Computed values

Σ83 (119)[1-10] symmetric tilt grain boundary in fcc Cu
functional: DFT (r2SCAN)
remark: may depend on the cell's size
shortest Cu-Cu distance: 2.39 Å

Cu5Zn8 (I-43m)
functional: rev-vdW-DF2
shortest Cu-Cu distance: 2.537 Å
shortest Cu-Zn distance: 2.516 Å
shortest Zn-Zn distance: 2.614 Å